Computed values

Ni4Ge3As9 in Cm by r2SCAN -> As 4s orbital occupancy per atom 1.7, barycentre of the filled part of the As 4s band referenced to the Fermi energy -11.36 eV, As 4p orbital occupancy per atom 3.3, barycentre of the filled part of the As 4p band referenced to the Fermi energy -4.03 eV